DFT results

ordered Ge2.5Si0.5N4 in I-4, ε_biax = -4.5% in the (100) plane, all other strains zero
functional: DFT-PBEsol
mean nearest-neighbour (NN) spacing: 1.770 Å
minimum first-shell distance around Ge: 1.795 Å
distance from germanium to the furthest atom in its first coordination sphere: 1.821 Å

Ru3O in P-31c, constrained to the Mo3O lattice
functional: DFT-PBEsol
mean nearest-neighbour (NN) spacing: 2.223 Å
Ru-site bond length averaged over the 2 nearest neighbours: 2.253 Å

Sc3InSeTe5, nanosheet, constrained to the BiSc3SeTe5 lattice
functional: DFT-PBEsol
mean nearest-neighbour (NN) spacing: 2.850 Å
out-of-plane distance between the outermost atoms: 7.170 Å
In-site bond length averaged over the 7 nearest neighbours: 3.281 Å

HfTiV2Si4 in Pm, +3% shear strain between [100] and [010]
functional: DFT-PBEsol
mean nearest-neighbour (NN) spacing: 2.441 Å
minimum first-shell distance around Ti: 2.559 Å
distance from titanium to the furthest atom in its first coordination sphere: 2.800 Å

MnPbCl2I2, nanosheet, biaxial in-plane strain ε = +4.8%
functional: DFT-PBEsol
mean nearest-neighbour (NN) spacing: 2.767 Å
out-of-plane distance between the outermost atoms: 3.623 Å
minimum first-shell distance around I: 2.849 Å
distance from iodine to the furthest atom in its first coordination sphere: 3.208 Å

LuLi2Cl5 in I4/m, constrained to the Li2BiCl5 lattice
functional: DFT (LDA)
mean nearest-neighbour (NN) spacing: 2.383 Å
Lu-site bond length averaged over the 6 nearest neighbours: 2.601 Å

Ga8N5As3 in P3m1, on the lattice of Ga8N5P3
functional: rev-vdW-DF2
mean nearest-neighbour (NN) spacing: 2.142 Å
As-site bond length averaged over the 3 nearest neighbours: 2.626 Å

MoWS2Se2 in P-6m2, +1% axial strain along [1-100] at fixed cross-section
functional: PBE+D3(BJ)
mean nearest-neighbour (NN) spacing: 2.470 Å
minimum first-shell distance around Mo: 2.416 Å
distance from molybdenum to the furthest atom in its first coordination sphere: 2.423 Å